Simulation summary

When an O atom (bonded to 2 In, 1 Ga and 1 Zn at 2.02 to 2.16 Å) in a-InGaZnO4 (defect-free, quenched sample 6) is calculated with LAK on r²SCAN geometries (remark: such values missed their lab check; a learned potential made the glass), the ¹⁷O QCC (C_Q) is -2.84 MHz. When the etch step *RuO2 + *Cl → RuO2Cl(g) (the Ru is an adatom, and takes Cl from the terrace) on Ru(0001) with 4.0 Cl per nm² on its terrace (1.01 nm² cell) is calculated with transition-state theory on rev-vdW-DF2//r²SCAN+rVV10 (remark: not checked against measurements; a higher saddle may lie on the way; the products lie above the transition state), the log10 k for crossing the barrier at 25 °C (k in s⁻¹) is 2.2, the log10 k for crossing the barrier at 250 °C (k in s⁻¹) is 6.8 and the log10 k for crossing the barrier at 600 °C (k in s⁻¹) is 9.3.